DFT results

trigonal CaSn2Te3 (P-3m1), +1% biaxial strain in the (0001) plane
functional: PET-OMat-S (machine-learned potential)
strain energy per atom: 1.141 meV per atom
⟨σ_∥⟩ (tension positive): 0.547 GPa

Ta3NbFe4Co4Ga4 (P-43m), +3% biaxial strain in the (111) plane
functional: PET-OMat-S (machine-learned potential)
strain energy per atom: 26.72 meV per atom
⟨σ_∥⟩ (tension positive): 10.48 GPa

Ba3Sc2Bi4 (C2/m), -1.5% biaxial strain in the (100) plane
functional: r²SCAN
strain energy per atom: 3.088 meV per atom
⟨σ_∥⟩ (tension positive): -0.772 GPa

orthorhombic lead(II) zirconate (PbZrO3) (Amm2), -1.5% uniaxial strain along [001]
functional: CHGNet 0.3.0+D3(BJ) (machine-learned potential)
strain energy per atom: 0.933 meV per atom
axial stress under uniaxial loading (tensile positive): -1.351 GPa